Simulation summary

HSE06 on r2SCAN geometries run on amorphous InGaZnO4 (a-InGaZnO4), O atom (bonded to 3 In and 1 Zn; 3.64 Å from the defect) at interstitial H (charge -1; as a hydroxyl; nearest metals Ga at 2.3 Å, Ga at 2.4 Å, Zn at 2.4 Å, In at 2.6 Å and Zn at 2.7 Å) (remark: such values missed their lab check; a learned potential made the glass; it may ionize in a larger cell; metals trap two of the electrons, and in HSE06 such forms are almost never as stable as charge +1; includes a lasting rearrangement of the glass; the sign means little, as η is near 1) finished: ¹⁷O NMR quadrupolar coupling parameter C_Q = 2.66 MHz